{"formula": "thortveitite-type indium germanate", "sg": "#12", "case": "+3.6% biaxial strain in the (010) plane", "xc": "PBE", "remark": "doubtful", "direction-averaged hole mass mh (harmonic mean) [m₀]": 0.934}
{"formula": "Li4CuF5", "sg": "#166", "xc": "PBE", "remark": "doubtful", "direction-averaged hole mass mh (harmonic mean) [m₀]": 5.545}
{"formula": "SrCaSi", "sg": "Pnma", "case": "+2% biaxial strain in the (001) plane, other dimensions held", "xc": "PBEsol", "direction-averaged hole mass mh (harmonic mean) [m₀]": 0.447, "E_strained − E_unstrained [meV atom⁻¹]": 5.747, "mean in-plane normal stress in the tension-positive convention [GPa]": 1.567}
{"formula": "Pb8SSe4Te3", "sg": "#156", "xc": "PBE", "direction-averaged hole mass mh (harmonic mean) [m₀]": 0.927}
{"formula": "InAl2Sb3", "sg": "#156", "case": "at 1.5 GPa", "xc": "LDA", "direction-averaged hole mass mh (harmonic mean) [m₀]": 0.116}
{"formula": "fluorite zirconium dioxide", "xc": "LDA", "direction-averaged hole mass mh (harmonic mean) [m₀]": 0.706}
{"formula": "ZrSi5N8", "sg": "#82", "xc": "r2SCAN", "remark": "doubtful", "direction-averaged hole mass mh (harmonic mean) [m₀]": 2.044}
{"formula": "LuScSi2O7", "sg": "#5", "case": "+2.4% biaxial strain in the (100) plane", "xc": "PBEsol", "remark": "doubtful", "direction-averaged hole mass mh (harmonic mean) [m₀]": 3.043}
{"formula": "ZrTi3O8", "sg": "#21", "case": "+2.4% shear strain between [100] and [010]", "xc": "r2SCAN", "remark": "doubtful: the cells may differ in a second way, such as a distortion that only some of them made, so their differences needn't come from the stated change", "direction-averaged hole mass mh (harmonic mean) [m₀]": 2.602}
{"formula": "SrReH9", "sg": "#194", "xc": "LDA", "direction-averaged hole mass mh (harmonic mean) [m₀]": 0.512}
{"formula": "chromium(II) chloride (CrCl2)", "sg": "#34", "xc": "PBEsol", "direction-averaged hole mass mh (harmonic mean) [m₀]": 6.082, "largest atomic spin magnetic moment [Bohr magnetons]": 3.241, "measured": "CrCl2 (distorted rutile, Pnnm): ordered moment 3.86 μB (for Cr)"}
{"formula": "GeSi4C5", "sg": "#8", "xc": "GFN1-xTB (tight binding)", "direction-averaged hole mass mh (harmonic mean) [m₀]": 0.699, "G_Hill [GPa]": 131.6, "Young's modulus (Voigt–Reuss–Hill average) [GPa]": 322.8, "νH": 0.226, "HV (empirical estimate) [GPa]": 19.87}
{"formula": "GaIn2AlO6", "sg": "#146", "xc": "PBE", "direction-averaged hole mass mh (harmonic mean) [m₀]": 1.898}
{"formula": "Ge6SSe3Te2", "sg": "#6", "xc": "LDA", "remark": "doubtful: the gap is so narrow that the bands may be inverted", "direction-averaged hole mass mh (harmonic mean) [m₀]": 0.072}
{"formula": "LiBiSn2O6", "sg": "#146", "xc": "AM05", "direction-averaged hole mass mh (harmonic mean) [m₀]": 1.686}
{"formula": "palladium diarsenide (PdAs2)", "sg": "#15", "xc": "PBEsol", "direction-averaged hole mass mh (harmonic mean) [m₀]": 0.187}
{"formula": "Cs3Bi", "sg": "Fm-3m", "case": "on the lattice of Cs3Sb", "xc": "PBE", "direction-averaged hole mass mh (harmonic mean) [m₀]": 0.679}
{"formula": "ZrSn2S6", "sg": "C2/m", "case": "-1.5% biaxial strain in the (001) plane", "xc": "PBEsol", "direction-averaged hole mass mh (harmonic mean) [m₀]": 1.054}
{"formula": "LaLuTa2O8", "sg": "#3", "case": "on the lattice of YLuTa2O8", "xc": "PBEsol", "remark": "doubtful", "direction-averaged hole mass mh (harmonic mean) [m₀]": 1.467}
{"formula": "BaCaSn2O6", "sg": "#6", "xc": "RPBE", "remark": "doubtful", "direction-averaged hole mass mh (harmonic mean) [m₀]": 1.157}
{"formula": "titanium tetrabromide (TiBr4)", "sg": "#15", "case": "-2.4% biaxial strain in the (001) plane", "xc": "PBE+D3(BJ)", "direction-averaged hole mass mh (harmonic mean) [m₀]": 0.844, "E_strained − E_unstrained [meV atom⁻¹]": 3.241, "mean in-plane normal stress in the tension-positive convention [GPa]": -0.689}
{"formula": "SrCaZr2O6", "sg": "P4/mmm", "xc": "SCAN", "remark": "doubtful", "direction-averaged hole mass mh (harmonic mean) [m₀]": 1.279}
{"formula": "strontium aluminum niobate (Sr2AlNbO6)", "sg": "#123", "xc": "LAK", "remark": "doubtful", "direction-averaged hole mass mh (harmonic mean) [m₀]": 1.296}
{"formula": "Ba3CaMn4O12", "sg": "#164", "xc": "PBE", "remark": "not the ground state", "direction-averaged hole mass mh (harmonic mean) [m₀]": 2.403, "largest atomic spin magnetic moment [Bohr magnetons]": 2.679}
{"formula": "ScYAl2O6", "sg": "#164", "case": "at 5 GPa", "xc": "PBEsol", "direction-averaged hole mass mh (harmonic mean) [m₀]": 1.155}
{"formula": "InAlO3", "sg": "R3c", "xc": "PW91", "direction-averaged hole mass mh (harmonic mean) [m₀]": 2.691}
{"formula": "Ge9Si", "sg": "#44", "xc": "r2SCAN", "direction-averaged hole mass mh (harmonic mean) [m₀]": 0.075}
{"formula": "ScInO3", "sg": "#8", "xc": "PBEsol", "direction-averaged hole mass mh (harmonic mean) [m₀]": 2.977}
{"formula": "MgCdZnTe3", "sg": "P3m1", "xc": "MS2", "direction-averaged hole mass mh (harmonic mean) [m₀]": 0.269}
{"formula": "InAlSb2", "sg": "#115", "case": "+2.4% uniaxial strain along [001], other dimensions held", "xc": "r2SCAN", "direction-averaged hole mass mh (harmonic mean) [m₀]": 0.106, "E_strained − E_unstrained [meV atom⁻¹]": 4.194, "stress along the uniaxial loading direction (positive for tension) [GPa]": 1.725}
{"formula": "SnGeS2", "sg": "#31", "xc": "TPSS", "direction-averaged hole mass mh (harmonic mean) [m₀]": 0.376}
{"formula": "ilmenite-type magnesium metagermanate", "sg": "#148", "xc": "LDA", "direction-averaged hole mass mh (harmonic mean) [m₀]": 1.905}